Simulation summary

amorphous SiO2 terminated with free OH groups at 1.4 per nm², etch step (*O)2SiF2 + Cl2(g) → (*O)SiClF2 + *OCl (Cl2 breaking the Si-O back bond; once the site has reacted with 1 HF), fourfold-coordinated Si, initially 1.58/1.58 Å from its F neighbors and 1.59/1.60 Å from its O neighbors, 1.59 Å bond dissociates, 1.45 nm² simulation cell | HSE06-D3(BJ)//r2SCAN+rVV10 (remark: not checked against measurements; one patch of a glass that a learned potential made; one site of one small amorphous model; the surface is metastable, as it has a lower form) | initial-state adsorption energy E_ad (negative for binding): -0.40 eV | energy of reaction (infinitely separated reactants to product): 1.21 eV | product energy relative to the separated reactants at the best site found: 1.18 eV
Si(100)-(2×1), with one H on each dimer atom, etch step (*O)(*Si)(*SiH)SiF + HF(g) → (*O)(*SiH)SiF2 + *SiH (HF breaking the Si-Si back bond; O inserted in one of its back bonds), 1.18 nm² cell | rev-vdW-DF2//r2SCAN+rVV10 (remark: not checked against measurements) | binding energy of the reactant on the surface before reaction (negative if bound): -0.37 eV | product energy with respect to the separated reactants: -1.37 eV